Calculated properties

| crystal | system | theory | remark | average hydrogen Born charge along a [e] | avg. H Born effective charge (BEC, bb component) [e] | avg. H Born effective charge (BEC, cc component) [e] |
|---|---|---|---|---|---|---|
| rutile TiO2 with 4 interstitial H and 1 Ti vacancy in 16 formula units | stress-free P1 cell, most stable atomic arrangement found, axes from the ideal rutile unit cell (a ≤ b) | PBEsol on r²SCAN+rVV10 geometries | not checked against measurements; the rutile cell can't hold a distortion that may lower it | 0.70 | 0.71 | 0.73 |